formula	system	method	remark	result
Si2H6* dissociation to 2 SiH3* on Rh(211) pre-covered with 5.6 Cl atoms/nm²	simulation cell of 1.07 nm² in the surface plane	r2SCAN+rVV10//rev-vdW-DF2	the same calculation in rev-vdW-DF2 missed its lab check on clean surfaces' barriers; an adsorbed state may be short-lived; only a state on top of the layer, and a chemisorbed one may have been missed; it may split as it lands; the path may rise further; only an estimate, as no saddle converged; the slab's lower magnetic state isn't used; the top lies below the separated reactants or products	activation barrier from the adsorbed reactant -0.15 eV
surface reaction HCOOH_ads → CHOH_ads + O_ads on Mo(321) with 6.3 × 10¹⁴ cm⁻² of preadsorbed Br	simulation cell of 1.11 nm² in the surface plane	r2SCAN+rVV10//rev-vdW-DF2	the same calculation in rev-vdW-DF2 missed its lab check on clean surfaces' barriers	activation barrier from the adsorbed reactant 0.42 eV; reverse activation barrier from the separately adsorbed products 1.65 eV; energy of the transition state less that on the clean surface, both relative to the gas 0.81 eV
the reaction Ir(cyclo[CCH2CH2CHCHCH2CH2CH])(EtCp)* → Ir(EtCp)* + cyclo[CCH2CH2CHCHCH2CH2CH]* on Ir(211)	-	optB88-vdW//rev-vdW-DF2	the same calculation in rev-vdW-DF2 missed its lab check; an adsorbate's ring lies on the surface, and has nearly left its metal; the saddle has no imaginary mode on a rigid slab	activation barrier from the adsorbed reactant 0.24 eV
HCOOH* decomposition into HCO* and OH* on the Ru(0001) surface carrying 2.5 acac groups per nm²	1.59 nm² cell, acac: acetylacetonate	RPBE//rev-vdW-DF2	the reactant is unbound in this method, so this means little; the top lies below the separated reactants or products	activation barrier from the adsorbed reactant -0.07 eV